tetragonal RuIrO₄ (I4₁md) | DFT (LDA) | average DOS within approximately ±0.4 eV of the Fermi level 0.495 states/eV per atom